First-principles data

Within HSE06-D3(BJ)//r2SCAN+rVV10, (1-ethyl-1,4-cyclohexadiene)(ethylbenzene)ruthenium adsorbed on a full inhibitor layer of trimethoxy(propyl)silane (bound by Si(nPr)(OMe)3 + H* → SiC5H13O2* + CH4O; 2.8 per nm²), less one molecule per cell, on a-SiO2 slab with 4.1 surface OH per nm² (1.45 nm² supercell) (remark: not checked against measurements; one patch of a glass that a learned potential made; the slab has a lower form) is found to have an adsorption energy of the intact molecule, negative when bound of -1.02 eV.
Bis(ethylcyclopentadienyl)ruthenium adsorbed on a full inhibitor layer of iodoethane (bound by EtI → C2H4* + I* + ½ H2; 2.5 per nm²), less one molecule per cell, on clean (0001) facet of Ru (1.57 nm² supercell) was studied in r2SCAN+rVV10 (remark: not checked against measurements), where its adsorption energy of the intact molecule, negative when bound equals -1.35 eV.
HfCl4 adsorbed on a full inhibitor layer of ethanethiol (bound by EtSH → C2H5S* + ½ H2; 6.1 per nm²) on bare W(110) (1.48 nm² cell) was studied in r2SCAN+rVV10 (remark: not checked against measurements), where its adsorption energy of the intact molecule, negative when bound equals -0.30 eV.
Mo(CO)6 adsorbed on a full inhibitor layer of benzenethiol (bound by PhSH + NH2* → C6H5S* + NH3; 3.4 per nm²) on amorphous Si3N4 with surface densities of 4.3 NH2 and 4.3 NH per nm² (1.16 nm² supercell) was studied in ωB97M-V//r2SCAN+rVV10 (remark: not checked against measurements; one patch of a glass that a learned potential made; the slab has a lower form), where its adsorption energy of the intact molecule, negative when bound equals -0.54 eV.